the gas-phase dissociative ionization e⁻ + Hf(NMe2)(OH) → Hf(NMe2)⁺ + OH + 2 e⁻ | r2SCAN-D4//ωB97X-D3(BJ) (remark: not checked against measurements) | 0 K thermochemical threshold energy 11.29 eV
gas-phase silylation Ti(N(CH3)2)3Cp + SiH4 → Ti(N(CH3)2)2(SiH3)Cp + HN(CH3)2 | PBE0-D3(BJ)//ωB97X-D3(BJ) (remark: not checked against measurements) | reaction enthalpy ΔHr (298 K) 45.2 kJ/mol
ordered Hf0.5Zr0.5O2 (#7), Ga atom occupying a Hf lattice site (Ga_Hf), net spin 0 μB at charge -1 and 1 μB at charge -2 | DFT-r2SCAN (remark: one charge is never the lowest (negative U); one charge would lose its carrier to a band; such values missed their lab check) | relaxation energy in charge state -1, from the equilibrium geometry of charge state -2 1.16 eV | Huang-Rhys parameter for charge state -1, from the relaxed geometry of charge state -2 30 | ħω_eff, charge state q = -1, along the -1/-2 configuration coordinate 33 meV | ħω_eff, charge state q = -2, along the -1/-2 configuration coordinate 25 meV
aqueous-phase scission of the germanium–silicon bond in Ge(SiH3)2(OH)-SiH3 (a molecular model for SiGe) by the F⁻ ion, 3 further explicit waters, etchant at 1 mol/L, an alternative to the lowest path found, direct path with no adduct | LC-ωPBE-D3(BJ)/SMD//B3LYP-D4 (remark: this method missed its lab check; rough, as a constrained structure stands in for a saddle; ωB97M-V's barriers for Ge and SiGe are far above those from measured etch rates) | effective activation Gibbs energy at 25 °C (maximum rise above the lowest preceding minimum, reactants included) 166.0 kJ/mol
amorphous In-Ga oxide (In:Ga = 3:1), O atom (bonded to 3 In and 1 Ga at 1.82 to 2.48 Å), defect-free, quenched sample 4 | LAK on r2SCAN geometries (remark: such values missed their lab check; a learned potential made the glass) | electric quadrupole coupling constant C_Q of the O-17 nucleus -3.23 MHz
amorphous multicomponent oxide with In, Ga and Zn cations in a mole ratio of 3:1:1, O atom (bonded to 2 In, 1 Ga and 1 Zn at 1.90 to 2.35 Å), defect-free, quenched sample 2 | HSE06 on r2SCAN geometries (remark: such values missed their lab check; a learned potential made the glass) | electric quadrupole coupling constant C_Q of the O-17 nucleus 2.68 MHz
Sr-substituted polar orthorhombic ZrO2 with Sr on 3.12% of cation sites and 1.56% of the O sites vacant to compensate it, (111) film at -1% biaxial strain, one quasi-random Zr31SrO63 cell | DFT-PBEsol (remark: not checked against measurements) | average clamped static dielectric constant 25.8 | static dielectric constant perpendicular to the film plane at constant strain 27.0 | average high-frequency dielectric constant ε∞ 5.45 | long-axis (a) static dielectric constant, strain-clamped 22.2 | ε22^S (static) 27.2 | polar-axis (c) static dielectric constant, strain-clamped 28.0
H adatom on free-standing monolayer 2H-MoTe2 | dielectric-dependent range-separated hybrid r2SCAN (remark: the same atoms are lower as another defect; such values missed their lab check) | (+/0) defect level above the top of the valence band 1.14 eV | (+/0) defect level below the bottom of the conduction band 0.77 eV | CTL (+1/0) w.r.t. vacuum -4.26 eV | (0/-) defect level above the top of the valence band 1.60 eV | (0/-) defect level below the bottom of the conduction band 0.30 eV | CTL (0/-1) w.r.t. vacuum -3.80 eV
the reaction SiCl2OC(CH3)(CHC(CH3)(O))* → acac* + SiCl2* on Ni/Si-terminated NiSi(111), acac: acetylacetonate | optB88-vdW//rev-vdW-DF2 (remark: the same calculation in rev-vdW-DF2 missed its lab check; the surface itself rearranges) | Ea from the adsorbed reactant 1.06 eV
InGaZnO4 in a low-density amorphous state at 5.53 g/cm³, In atom (neighbours O at 2.10, 2.12, 2.18, 2.26 and 2.50 Å; nearest metal Ga at 2.99 Å; 1.72 Å from the defect) with the most spin in its sphere at an O vacancy (charge +1; the missing O was bonded to 3 In and 1 Ga; nearest metals In at 1.7 Å, Ga at 2.0 Å, In at 2.5 Å, In at 2.5 Å and Zn at 3.3 Å) | DFT-r2SCAN (remark: not checked against measurements; a learned potential made the glass; this method's Ga and In couplings were 30 to 70% too small in two measured radicals; the isotropic part lacks core polarization; this form is never the stable one in HSE06) | ¹¹⁵In Fermi contact hyperfine coupling 1788 MHz | ¹¹⁵In HFCC (smallest-magnitude principal component) 1720 MHz | second-strongest principal hyperfine coupling to the indium-115 nucleus 1723 MHz | strongest principal hyperfine coupling to the indium-115 nucleus 1920 MHz
polar orthorhombic (Pca21) Hf0.5Zr0.5O2 with Gd on 6.25% of the cation sites and Ta on 6.25% of the cation sites, stress-free, one quasi-random Hf14Zr14Gd2Ta2O64 cell | HSE06 on r2SCAN+rVV10 geometries (remark: not checked against measurements; 4f levels left out) | calculated Eg (counting any defect levels) 5.33 eV
clean (10-10)-oriented AlN surface, C atom (in C2H3O2; bonded to 2 O and C) of reacted acetic acid (split into C2H3O2 (on Al) and H (on N)), coverage 1.08 per nm² | r2SCAN+rVV10 (remark: other products may be lower) | d_min(C–O) 1.26 Å | longest C-O bond distance 1.28 Å | interatomic distance between bonded C atoms 1.49 Å | perpendicular height above the outermost heavy atom of the adsorbate-free substrate 2.3 Å